DFT results

MnFeCo<sub>3</sub>Ni<sub>2</sub>Pd (C2/c) / DFT-HSE06 (remark: doubtful: it includes the strain energy of another functional's geometry) / total energy with respect to the P-1-ordered phase 0.150 meV/atom
K<sub>4</sub>AuI<sub>2</sub>Cl (Imma) / DFT-r2SCAN / total energy with respect to the P-1-ordered phase -7.422 meV/atom